Computed values

Formula	Space group	System	experiment	Method	Heat of formation [eV per atom]
monoclinic Zn3Ni4B2	#12	-	-	r2SCAN	-0.22
ThC7	P-3m1	no spin	-	r²SCAN+rVV10	-0.05
rhombohedral Mn2Se3	#167	-	-	r2SCAN	-0.74
hexagonal RhSc6Te2	#189	-	-	r2SCAN	-0.87
Sr2YTaO6	R-3	-	-	HSE06	-3.27
PbO2	P-62m	-	PbO2 (tetragonal, P42/mnm): formation enthalpy -277 kJ/mol, or -0.957 eV/atom	PBE	-0.54
Hf2MnSi2	P4/mbm	-	-	r2SCAN	-0.72
cubic InNbCo2	#225	-	-	r2SCAN	-0.13
triclinic TiCa4N4	#2	-	-	PBE	-1.14
SrNi5	Cmcm	-	-	r2SCAN	0.03
trigonal Au3Rb2As2	#164	-	-	r²SCAN+rVV10	-0.39
V2Fe4ZnGe	P4/mmm	-	-	r2SCAN	-0.02